Calculated properties

Crystal; Symmetry; Case; Theory; Result
YScN₂; C2/m; +3% (001) biaxial strain; PBEsol; "E(ε) − E(0) 26.88 meV/atom; mean in-plane stress σ_∥ (positive = tensile) 10.72 GPa"
TaNbVN₃; P6̄; +2% (112̄0) biaxial strain; PET-OMat-S (machine-learned potential); "E(ε) − E(0) 12.57 meV/atom; mean in-plane stress σ_∥ (positive = tensile) 9.076 GPa"
BiInSb₂Te₆; -; two-dimensional (2D) nanosheet, in-plane ε_xx = ε_yy = +1.2%; PBEsol; "E(ε) − E(0) 1.655 meV/atom; average in-plane stress σ_2D (+ tensile, − compressive) 0.838 N/m"
W₂MoS₆; P3m1; -3% (0001) biaxial strain; PET-MAD-S 1.6+D3(BJ) (machine-learned potential); "E(ε) − E(0) 32.22 meV/atom; mean in-plane stress σ_∥ (positive = tensile) -9.719 GPa"
WSeTe; -; two-dimensional (2D) nanosheet, uniaxially strained by +0.75% along a shortest lattice vector; PBEsol; "E(ε) − E(0) 0.590 meV/atom; in-plane uniaxial stress (+ tensile, − compressive) 0.799 N/m"
WPO₅; Pnma; +0.5% (001) biaxial strain; PET-OMAD-S (machine-learned potential); "E(ε) − E(0) 0.463 meV/atom; mean in-plane stress σ_∥ (positive = tensile) 1.032 GPa"
BaSb₂O₆; P3̄1m; -2.4% (112̄0) biaxial strain; PET-MAD-S 1.6 (machine-learned potential); "E(ε) − E(0) 8.210 meV/atom; mean in-plane stress σ_∥ (positive = tensile) -3.564 GPa"
ordered SnS₀.₅Te₀.₅; Cm; -3% axial strain in the [100] direction; PET-MAD-S 1.6 (machine-learned potential); "E(ε) − E(0) 1.897 meV/atom; longitudinal stress in uniaxial tension (+) or compression (−) -0.684 GPa"